DFT results

Q: What does r²SCAN on r²SCAN+rVV10 geometries give for a surface C atom (bonded to 3 H, and to C of the adsorbate; 1.1 Å below the adsorbate-free surface's top heavy atom) beside reacted EtCOOH (turned into C4H9O2 (with CH3 from the slab, on Si)) on low-cristobalite SiO₂ (101) facet carrying trimethylsilyloxy groups at 2.4/nm² and OH at 2.4/nm² (coverage 0.61 per nm²) (remark: one of several forms of this termination; other products may be lower)?
A: The Bader charge of C (ground state) is -0.05 e and the Bader charge of C (with the core hole, counting its charge) is -1.11 e.

Q: What does r²SCAN on r²SCAN+rVV10 geometries give for a C atom (bonded to 3 H and C) of intact adsorbed BuNH2 on H/Ru(0001) (1 ML, fcc hollow) (coverage 0.99 per nm²)?
A: The Bader charge of C (ground state) is 0.01 e.

Task: estimate the r²SCAN on r²SCAN+rVV10 geometries result for a C atom (bonded to H and 2 C; one of 5 alike) of intact adsorbed aniline on clean monoclinic HfO₂(001) slab (coverage 0.95 per nm²) (remark: the surface is metastable, as it has a lower form).
Answer: Bader charge of C (ground state) 0.04 e, Bader charge of C (with the core hole, counting its charge) -1.24 e, adsorbate's gain of Bader electrons with the core hole (which overstates the charge transfer) 0.10 and range of the initial-state C 1s shifts over the like atoms (highest less lowest) 0.16 eV

Task: estimate the r²SCAN on r²SCAN+rVV10 geometries result for a C atom (in C10H9ClHf; bonded to 2 C and Hf, and to 2 Mo of the surface) of reacted HfCp2Cl2 (split into C10H9ClHf (on Mo), H (on Mo) and Cl (on Mo)) on bare Mo(110) (coverage 0.89 per nm²) (remark: other products may be lower).
Answer: Bader charge of C (ground state) -0.45 e, Bader charge of C (with the core hole, counting its charge) -1.24 e and adsorbate's gain of Bader electrons with the core hole (which overstates the charge transfer) 0.86

Q: What does r²SCAN on r²SCAN+rVV10 geometries give for a C atom (in C6H15O3Si; bonded to 3 H and C; one of 3 alike) of the adsorbed product of the step Si-H* + Si(OEt)4 → Si-Si(OEt)3* + EtOH on 2×1-reconstructed Si(100) slab with both atoms of every dimer singly H-terminated (coverage 0.85 per nm²) (remark: the product may have lower forms)?
A: The Bader charge of C (ground state) is 0.01 e, the Bader charge of C (with the core hole, counting its charge) is -1.09 e, the adsorbate's gain of Bader electrons with the core hole (which overstates the charge transfer) is 0.34 and the range of the initial-state C 1s shifts over the like atoms (highest less lowest) is 0.10 eV.